First-principles data

Q: What does HSE06 give for Hf4C2TeSe (P-6m2)?
A: The formation energy is -1.13 eV per atom.

Task: estimate the TM result for ZnCu2Al2Se6 (P1) (remark: doubtful: it includes the strain energy of another functional's geometry).
Answer: formation energy -0.45 eV per atom

Task: estimate the PBEsol result for ErAuZn4 (F-43m).
Answer: formation energy -0.29 eV per atom

Task: estimate the r2SCAN+D3(BJ) result for C4H6O (C2/c).
Answer: formation energy -0.22 eV per atom

Task: estimate the r2SCAN+rVV10 result for Ta4HfSSe9 (R3m).
Answer: formation energy -1.03 eV per atom

Q: What does PBEsol give for Nb4CoPt3Si4 (Pm)?
A: The formation energy is -0.86 eV per atom.

Task: estimate the SevenNet-l3i5 (machine-learned potential) result for AuIn3P2Te2 (P-4m2).
Answer: formation energy -0.23 eV per atom

Q: What does r2SCAN give for AgCrTe2 (Cm) (remark: not the ground state)?
A: The formation energy is -0.29 eV per atom.

Task: estimate the PBEsol result for Sb2SnTeSe4 (P1).
Answer: formation energy -0.12 eV per atom

Q: What does r2SCAN give for SrMg2La (Fm-3m)?
A: The formation energy is -0.07 eV per atom.

Task: estimate the vdW-DF-cx result for HfMoSi (Pnma) (remark: doubtful: it includes the strain energy of another functional's geometry).
Answer: formation energy -0.72 eV per atom

Task: estimate the PET-OMAD-S (machine-learned potential) result for LaPdSi2 (Cmcm).
Answer: formation energy -0.91 eV per atom